Computed values

amorphous Al2O3 with 7.2 OH per nm², reaction CH3S* + H2 → MeSH + H* at a full inhibitor layer of methanethiol (bound by MeSH + OH* → CH3S* + H2O; 4.5 per nm²), 1.11 nm² cell | ωB97M-V//r2SCAN+rVV10 (remark: r2SCAN+rVV10 missed its lab check on layers' densities and losses; one patch of a glass that a learned potential made; the slab has a lower form) | activation barrier (from the adsorbed state) 1.82 eV | transition-state energy (relative to the separated reactants) 1.70 eV | reaction energy (from the separated reactants to the adsorbed products) 0.58 eV | reaction energy (from the separated reactants to the separated products) 1.20 eV | desorption energy of the gaseous product 0.62 eV
aluminum-doped zinc blende Ga$_{0.75}$Sc$_{0.25}$N, 50 at.% on the cation sublattice, stress-free, one quasi-random Al24Sc12Ga12N48 cell | DFT-LDA | lattice constant a 4.486 Å
aqueous cleavage of the Sb-O bond of Sb(OH)2-OSb(OH)2 (a cluster model of the native oxide of a III-V compound of Sb) by H2O2 (keeping its O-O bond), 3 further explicit waters, etchant at 1 mol/L, associative path | ωB97M-V/C-PCM//B3LYP-D4 (remark: this method missed its lab check; the change with temperature is unreliable) | log10 of the Eyring rate per bond in s⁻¹ (80 °C, 1 mol/L of etchant) 0.2
monoclinic zirconia, point defect $\mathrm{Fe_{i}}$ | HSE06 hybrid DFT (remark: a lower state may be missing; this method missed its lab check on levels) | zero phonon line (electron capture at charge +3) 3.30 eV | relaxation energy (electron capture at charge +3) 1.35 eV | mean phonon energy (electron capture at charge +3) 80 meV | lower bound on the Huang Rhys factor (electron capture at charge +3) 17.0 | classical barrier to nonradiative capture (electron capture at charge +3) 0.70 eV | emission peak if radiative (electron capture at charge +3) 1.94 eV
gaseous C5Me5H⁺, doublet, cation of: pentamethylcyclopentadiene | ωB97X-D3(BJ) | least positive Hirshfeld charge on one CH3 group 0.10 e | most positive Hirshfeld charge on one CH3 group 0.15 e | least positive Hirshfeld charge on one C atom that bears no H 0.04 e | most positive Hirshfeld charge on one C atom that bears no H 0.10 e | Hirshfeld charge on the CH group 0.06 e | lowest Hirshfeld spin population on one CH3 group 0.01
bare Ru(0001), (2,4-dimethylpentadienyl)(ethylcyclopentadienyl)ruthenium adsorbed on a full inhibitor layer of butanethiol (bound by BuSH → C4H9S* + ½ H2; 5.7 per nm²), less one molecule per cell,, 1.57 nm² cell | transition-state theory on optB88-vdW//r2SCAN+rVV10 (remark: not checked against measurements; with estimated vibrations) | log10 of the rate constant of molecular desorption in s⁻¹ (150 °C) 10.4 | log10 of the rate constant of molecular desorption in s⁻¹ (250 °C) 12.1
electron-impact dissociative attachment of SnClBr$_{2}$ gas forming SnClBr and Br⁻ | B2GP-PLYP-D3(BJ)//ωB97X-D3(BJ) (remark: not checked against measurements) | thermochemical threshold energy at 0 K -1.90 eV
Σ67(337)[1$\bar{1}$0] symmetric tilt grain boundary of fcc Ir | DFT (PBEsol) (remark: the same calculation in r2SCAN missed its lab check) | grain boundary energy 1.526 J/m²
SiO$_{2}$(101) surface in the α-cristobalite phase with a silanol number of 4.9 OH/nm² (single silanols), etch step (*O)3Si(CH3) + HF(g) → (*O)3SiF + CH4(g) (HF replacing CH3), 1.63 nm² cell | HSE06-D3(BJ)//r2SCAN+rVV10 with a ωB97M-V cluster correction (remark: r2SCAN+rVV10 missed its lab check on barriers) | activation barrier (from the adsorbed state) 2.28 eV | transition-state energy (relative to the separated reactants) 1.69 eV | reverse barrier (from the adsorbed products) 3.12 eV
ligand exchange reaction [Ga(H$_{2}$O)$_{6}$]³⁺ + HO$_{2}$⁻ → [Ga(HO$_{2}$)(H$_{2}$O)$_{5}$]²⁺ + H$_{2}$O in water, ligand, in any protonation state: peroxide | ωB97M-V/C-PCM//B3LYP-D4 with no outer waters (remark: the same calculation in ωB97M-V/SMD missed its lab check) | log10 of the binding constant at 25 °C 31.9
3C-SiC (space group F-43m) doped with 1.8×10²¹ cm⁻³ Al occupying 3.7% of the Si sites, periodic array of neutral dopants, at the undoped r2SCAN lattice, no spin-orbit coupling | LAK on r2SCAN geometries (remark: not checked against measurements) | number of free holes per dopant 1
clean W(100), one impact of a neutral 8 eV He atom, incident along the normal, on a line that passes 0.70 Å from W at the top and 1.64 Å from W 1.5 Å below the top, slab at 0 K, depths below the host's highest atom, negative above it | r2SCAN molecular dynamics (remark: one trajectory, not a mean) | depth of the projectile (at 19.8 fs) -1.16 Å | depth of the projectile (at 23.5 fs) -1.38 Å | depth of the projectile (at 30.5 fs) -1.93 Å | depth of the projectile (at 37.4 fs) -2.53 Å | depth of the projectile (at 40.8 fs) -2.85 Å | depth of the projectile (at 47.6 fs) -3.49 Å